DFT results

According to PBEsol ΔSCF on r2SCAN+rVV10 geometries, a surface Hf atom (bonded to 6 O, and to C of the adsorbate; 1.4 Å below the adsorbate-free surface's top heavy atom) beside intact adsorbed acetylacetone (enol) on bare (-111) surface of monoclinic HfO2 (adsorption density 0.76 nm⁻²) (remark: its lab check passed, but had no case like this; at best metastable, as a reacted form is lower; less sure for a transition metal in a compound) has a ΔBE(Hf 4f7/2) vs. the substrate peak of 0.01 eV.